Simulation summary

hydroxylated wurtzite ZnO(0001) surface with 5.6 OH per nm² in bridge sites, surface Zn atom (bonded to 3 O, and to O of the adsorbate; 1.2 Å below the adsorbate-free surface's top heavy atom) beside the adsorbed product of the step O-Sn(OMe)3* + H2O → O-Sn(OH)(OMe)2* + MeOH (earlier: Sn(OMe)4 monomer binds at O-H and loses OMe as MeOH), surface concentration Γ = 0.92 nm⁻² by r²SCAN ΔSCF on r²SCAN+rVV10 geometries (remark: its lab check passed, but had no case like this; the slab has an unscreened polarization field; the slab's own field lowers the top's lines by roughly 0.2 eV against the substrate's; the product may have lower forms) => Zn 2p3/2 relative binding energy (substrate line set to zero) 0.31 eV, initial-state term of ΔE_B(Zn 2p3/2) relative to the substrate line 0.11 eV